First-principles data

formula  space group  theory  volume [A^3/atom]
Nb8Te3  R-3m  rev-vdW-DF2  19.8